First-principles data

According to DFT (PBEsol), In₃Ge (space group I4/mmm) (remark: doubtful: the cell and its end members may not have kept one structure) has an enthalpy of mixing ΔH_mix with respect to pure I4/mmm indium and I4/mmm germanium of 21.92 meV per atom.